Simulation summary

With HSE12, we obtain for the point defect V$_\text{Ni}^{0}$ (next to 9 Ni and 3 Sn) in Ni$_{5}$Sn [R32, No. 155] (supercell size: 24 atoms) (remark: doubtful: the cells may be in different spin or electronic states, so their differences needn't come from the stated change) an electronic DOS in a window of about ±0.4 eV centered on the Fermi energy of 0.232 states/eV per atom, a spin polarization around the Fermi energy of -16.38 %, a net spin magnetic moment per cell of 15.38 μ_B and a maximum atom-resolved spin moment of 0.975 μ_B.
Calculations on the point defect V$_\text{Pt}^{0}$ (site 1 of 4) in Pt$_{2}$Cu$_{3}$ [Pm, No. 6] (supercell size: 30 atoms) with HSE06 yield an electronic DOS in a window of about ±0.4 eV centered on the Fermi energy of 0.332 states/eV per atom.
Calculations on FePdP [P4/nmm, No. 129] with HSE06 yield an electronic DOS in a window of about ±0.4 eV centered on the Fermi energy of 0.485 states/eV per atom.
With SCAN+rVV10, we obtain for Y$_{4}$SnBi$_{2}$ [I$\bar{4}$2d, No. 122] an electronic DOS in a window of about ±0.4 eV centered on the Fermi energy of 0.850 states/eV per atom.
With r2SCAN-L, we obtain for the point defect Sc$_\text{Hf}$ in SrHfPt [P4/nmm, No. 129] (1 in every 8 substituted) an electronic DOS in a window of about ±0.4 eV centered on the Fermi energy of 0.935 states/eV per atom.
With HSE06, we obtain for Ta$_{2}$TiO$_{6}$ [P4$_{2}$/mnm, No. 136] an electronic DOS in a window of about ±0.4 eV centered on the Fermi energy of 0.197 states/eV per atom, a spin polarization around the Fermi energy of 62.84 % and a maximum atom-resolved spin moment of 0.944 μ_B.
With HSEsol, we obtain for the point defect Hf$_\text{Y}$ (site 2 of 2) in Y$_{3}$GeTe$_{2}$ [C2/m, No. 12] (1 in every 18 substituted) an electronic DOS in a window of about ±0.4 eV centered on the Fermi energy of 0.302 states/eV per atom.
With PBEsol, we obtain for the point defect Cr$_\text{Mo}$ in VMo$_{2}$S$_{4}$ [P$\bar{1}$, No. 2] (1 in every 8 substituted) (remark: doubtful: the cells may differ in a second way, such as a distortion that only some of them made, so their differences needn't come from the stated change) an electronic DOS in a window of about ±0.4 eV centered on the Fermi energy of 0.527 states/eV per atom and a maximum atom-resolved spin moment of 1.385 μ_B.
With vdW-DF2, we obtain for the point defect Ga$_\text{Si}$ in V$_{4}$SiSb$_{2}$ [C2/c, No. 15] (1 in every 4 substituted) an electronic DOS in a window of about ±0.4 eV centered on the Fermi energy of 0.838 states/eV per atom.
With r2SCAN, we obtain for the point defect As$_\text{Rh}^{0}$ (4-fold site) in MnRh$_{6}$SiAs$_{3}$ [P$\bar{6}$m2, No. 187] (supercell size: 33 atoms) an electronic DOS in a window of about ±0.4 eV centered on the Fermi energy of 0.451 states/eV per atom, a spin polarization around the Fermi energy of -6.47 %, a net spin magnetic moment per cell of 13.65 μ_B and a maximum atom-resolved spin moment of 4.483 μ_B.
With r2SCAN+SOC, we obtain for Br substituting for Se (site 2 of 5) in Hf5S3Se5Te2 [P3m1] (1 in 15) an electronic DOS in a window of about ±0.4 eV centered on the Fermi energy of 0.219 states/eV per atom.
Calculations on HfZr$_{2}$PtAuNiAl$_{3}$ [Imm2, No. 44] with MGGAC yield an electronic DOS in a window of about ±0.4 eV centered on the Fermi energy of 0.499 states/eV per atom.